DFT results

formula, space group, functional, g(E_F) [per eV per atom]
trigonal TiMoAs2, P-3m1, r2SCAN meta-GGA, 0.46
tetragonal MgNbPt6, P4/mmm, r2SCAN meta-GGA, 0.49
orthorhombic Ca3Ag, Pnma, r2SCAN meta-GGA, 0.91
monoclinic Y5Ir2, C2/c, r2SCAN meta-GGA, 0.92
cubic CuMn2Se2S2, F-43m, r2SCAN meta-GGA, 0.36
tetragonal SrAgAu2Zn, I-4m2, r2SCAN meta-GGA, 0.38
Sr6Sn2NSe, Fm-3m, r²SCAN+rVV10, 0.62
Ti2CrPt, P4/mmm, r2SCAN meta-GGA, 0.52
hexagonal LaMg2Ni3, P6/mmm, r2SCAN meta-GGA, 0.40
tetragonal Yb2InGe2, P4/mbm, r2SCAN meta-GGA, 0.88
monoclinic NiZr6N3, P21/m, r2SCAN meta-GGA, 0.48
orthorhombic CaMgPt2Ga4, Amm2, r2SCAN meta-GGA, 0.32
monoclinic Sc2Ru3Ga5, C2/c, r2SCAN meta-GGA, 0.45
monoclinic Nb2V3As2, C2/m, r2SCAN meta-GGA, 0.59
trigonal NiAgSb2, P-3m1, r2SCAN meta-GGA, 0.32
tetragonal LaAu4GaAl8, I4/mmm, r2SCAN meta-GGA, 0.27
monoclinic Ca15NiIr4O24, P2, r²SCAN+U, 0.095
tetragonal Ni4CuAl3, P4/mmm, r2SCAN meta-GGA, 0.46
tetragonal Ce2MgNi2, P4/mbm, r2SCAN meta-GGA, 1.28
Ba2MgAu4Sb3, P-4m2, r²SCAN+rVV10, 0.33
hexagonal BaCaNi4Si2, P-6m2, r2SCAN meta-GGA, 0.65
tetragonal Nb5Ir4Ga, P4/mmm, r2SCAN meta-GGA, 0.77
orthorhombic RhPd2PtGe2, Pmc21, r2SCAN meta-GGA, 0.24
tetragonal Ca2CoZnN, P4/mmm, r2SCAN meta-GGA, 0.51